{"formula": "C3Si5", "sg": "R3m", "case": "(11-20) surface, 4.8 Å film", "xc": "DFT (PBE)", "surface energy per unit area [J/m²]": 1.36}
{"formula": "wurtzite ZnTe", "sg": "P63mc", "case": "(10-10) surface, 14.8 Å film", "experiment": "ZnTe (F-43m): surface energy = 0.56 J/m² ((110) face, fracture energy, fracture experiments)", "xc": "rev-vdW-DF2", "remark": "doubtful: it includes the strain energy of another functional's geometry", "surface energy per unit area [J/m²]": 0.35}
{"formula": "BaCd2P2", "sg": "P-3m1", "case": "(10-11) surface, 6.9 Å film", "xc": "DFT (PBE)", "surface energy per unit area [J/m²]": 0.34}
{"formula": "Mg2Sb3", "sg": "P-3m1", "case": "(11-20) surface, 9.6 Å film", "xc": "DFT (r2SCAN)", "remark": "doubtful: it includes the strain energy of another functional's geometry", "surface energy per unit area [J/m²]": 0.37}
{"formula": "Zr3NbC4", "sg": "R-3m", "case": "(11-20) surface, 4.9 Å film", "xc": "DFT (r2SCAN)", "remark": "doubtful: it includes the strain energy of another functional's geometry", "surface energy per unit area [J/m²]": 3.48}
{"formula": "SrAg4Sb2", "sg": "R-3m", "case": "(10-10) surface, 6.8 Å film", "xc": "DFT (r2SCAN)", "surface energy per unit area [J/m²]": 0.87}
{"formula": "fluorite-type PtAl2", "sg": "Fm-3m", "case": "(110) surface, 12.5 Å film", "xc": "optB86b-vdW", "remark": "doubtful: it includes the strain energy of another functional's geometry", "surface energy per unit area [J/m²]": 1.57}
{"formula": "chalcopyrite silver gallium selenide(110)", "case": "slab thickness = 6.3 Å", "xc": "DFT (PBEsol)", "surface energy per unit area [J/m²]": 0.33}
{"formula": "IrNi3Ge2Si2(100)", "sg": "I4mm, tetragonal", "case": "slab thickness = 9.3 Å", "xc": "CHGNet 0.3.0 (machine-learned potential)", "surface energy per unit area [J/m²]": 0.48}
{"formula": "B20 cobalt monosilicide(001)", "sg": "P213, cubic", "case": "slab thickness = 4.4 Å", "xc": "DFT (PBE)", "surface energy per unit area [J/m²]": 1.86}
{"formula": "Al2IrFe(110)", "sg": "Fm-3m, cubic", "case": "slab thickness = 8.3 Å", "xc": "vdW-DF-cx", "remark": "doubtful: it includes the strain energy of another functional's geometry", "surface energy per unit area [J/m²]": 2.61}
{"formula": "NiRuZrSi2(100)", "sg": "I-4m2, tetragonal", "case": "slab thickness = 7.7 Å", "xc": "SevenNet-0 (machine-learned potential)", "surface energy per unit area [J/m²]": 1.63}
{"formula": "Cu2CeGe2(100)", "sg": "I4/mmm, tetragonal", "case": "slab thickness = 4.2 Å", "xc": "DFT (PBE)", "surface energy per unit area [J/m²]": 1.27}
{"formula": "Li4MgHg2Ge", "sg": "R3m", "case": "(11-20) surface, 6.8 Å film", "xc": "PET-MAD-S 1.6 (machine-learned potential)", "surface energy per unit area [J/m²]": 0.66}
{"formula": "W3GeSi5(100)", "sg": "Fmm2, orthorhombic", "case": "slab thickness = 6.8 Å", "xc": "DFT (PBE)", "remark": "doubtful: it includes the strain energy of another functional's geometry", "surface energy per unit area [J/m²]": 2.15}
{"formula": "ZnCdS2(11-20)", "sg": "P3m1, trigonal", "case": "slab thickness = 5.9 Å", "xc": "RPBE", "remark": "doubtful: it includes the strain energy of another functional's geometry", "surface energy per unit area [J/m²]": 0.29}
{"formula": "AlIn3P4(11-20)", "sg": "P3m1, trigonal", "case": "slab thickness = 8.1 Å", "xc": "DFT (PBEsol)", "surface energy per unit area [J/m²]": 0.63}
{"formula": "copper gallium sulfide(11-20)", "sg": "P3m1, trigonal", "case": "slab thickness = 3.7 Å", "xc": "DFT-LDA", "remark": "doubtful: it includes the strain energy of another functional's geometry", "surface energy per unit area [J/m²]": 0.48}
{"formula": "cubic titanium hydride(110)", "case": "slab thickness = 7.8 Å", "xc": "PET-MAD-S 1.6 (machine-learned potential)", "surface energy per unit area [J/m²]": 1.57}
{"formula": "Mo2W(0001)", "sg": "P-3m1, trigonal", "case": "slab thickness = 13.6 Å", "xc": "MACE-MPA-0 (machine-learned potential)", "surface energy per unit area [J/m²]": 3.30}
{"formula": "Al2Ba3Si2(010)", "sg": "Immm, orthorhombic", "case": "slab thickness = 12.5 Å", "xc": "DFT (PBEsol)", "surface energy per unit area [J/m²]": 0.80}
{"formula": "VTi2C2N(110)", "sg": "I4mm, tetragonal", "case": "slab thickness = 4.2 Å", "xc": "revPBE", "remark": "doubtful: it includes the strain energy of another functional's geometry", "surface energy per unit area [J/m²]": 1.37}
{"formula": "AlGa3N4(11-20)", "sg": "P3m1, trigonal", "case": "slab thickness = 8.0 Å", "xc": "DFT (PBE)", "surface energy per unit area [J/m²]": 1.77}
{"formula": "PdNiGe2(100)", "sg": "Pmn21, orthorhombic", "case": "slab thickness = 8.8 Å", "xc": "DFT (PBE)", "surface energy per unit area [J/m²]": 1.21}
{"formula": "NiTiSi(110)", "sg": "F-43m, cubic", "case": "slab thickness = 3.9 Å", "xc": "DFT (PBE)", "surface energy per unit area [J/m²]": 2.19}
{"formula": "Cu4Au(10-11)", "sg": "R-3m, rhombohedral", "case": "slab thickness = 6.9 Å", "experiment": "Cu0.8Au0.2 (alloy): mean surface energy = 1.16 J/m² (1123 K)", "xc": "EAM (force field)", "surface energy per unit area [J/m²]": 1.43}
{"formula": "TaBa2LaO6(010)", "sg": "C2/m, monoclinic", "case": "slab thickness = 9.1 Å", "xc": "PW91", "remark": "doubtful: it includes the strain energy of another functional's geometry", "surface energy per unit area [J/m²]": 1.19}
{"formula": "cubic zirconium carbide(001)", "case": "slab thickness = 11.8 Å", "experiment": "ZrC (Fm-3m): mean surface energy = 0.9 J/m²", "xc": "DFT (PBE)", "surface energy per unit area [J/m²]": 1.60}
{"formula": "WTa3N4(100)", "sg": "Imm2, orthorhombic", "case": "slab thickness = 7.3 Å", "xc": "MACE-MPA-0 (machine-learned potential)", "surface energy per unit area [J/m²]": 2.28}
{"formula": "chalcopyrite copper gallium diselenide(110)", "sg": "I-42d, tetragonal", "case": "slab thickness = 13.8 Å", "xc": "DFT (PBE)", "remark": "doubtful: it includes the strain energy of another functional's geometry", "surface energy per unit area [J/m²]": 0.32}
{"formula": "niobium arsenide(100)", "sg": "I41md, tetragonal", "case": "slab thickness = 6.9 Å", "xc": "DFT (PBE)", "surface energy per unit area [J/m²]": 2.15}
{"formula": "ZrHf2C3(001)", "sg": "Immm, orthorhombic", "case": "slab thickness = 4.9 Å", "xc": "MACE-MPA-0 (machine-learned potential)", "surface energy per unit area [J/m²]": 3.42}